Calculations on Hf-site In near the a-HfO<sub>2</sub>/a-In<sub>3</sub>GaZn<sub>2</sub>O<sub>8</sub> interface (site in the amorphous HfO<sub>2</sub> film, 0.7 Å off interface 2, CN = 8 (O)) with TASK (remark: one site in one model; shallow levels aren't counted) yield a stable charge q between the valence and conduction band edges of a-In<sub>3</sub>GaZn<sub>2</sub>O<sub>8</sub> of -1 e.